Calculated properties

| compound | symmetry | theory | electronic DOS in a window of about ±0.4 eV centered on the Fermi energy [states/eV per atom] |
|---|---|---|---|
| orthorhombic Mg<sub>4</sub>La<sub>2</sub>RhAg | Amm2, #38 | DFT-PBEsol | 0.613 |
| rhombohedral InSb<sub>3</sub>SeTe<sub>5</sub> | R3m, #160 | rev-vdW-DF2 | 0.185 |